Computed values

When an M-phase (P21/c) Hf₀.₅Zr₀.₅O₂ (1̄01) film with 5 layers of metal ions and vacuum on both sides (interleaved Hf and Zr atomic planes, adsorbate-free) is calculated with r2SCAN+rVV10 (remark: not checked against measurements), the mean bond distance from O to its 2 nearest-neighbor cations at the surface where the vacuum level is higher is 2.02 Å, the average Bader charge of 2-fold cation-coordinated oxygen at the higher-vacuum-level surface is -1.27 e, the mean bond distance from O to its 3 nearest-neighbor cations at the surface where the vacuum level is higher is 2.11 Å and the average Bader charge of 3-fold cation-coordinated oxygen at the higher-vacuum-level surface is -1.31 e.